Computed values

## transformation of Si(CH₃)(NH₂)₂(NHSiH₃) plus H₂O₂ into Si(CH₃)(NH₂)₂(OOH) plus SiH₃(NH₂) under aqueous conditions, undissociated species, c = 1 mol/L, pure H2O as implicit solvent only
PBE0-D3(BJ)/SMD//B3LYP-D4 results
remark: checked against only a few measurements
Gibbs energy of reaction at 25 °C: -23.7 kJ/mol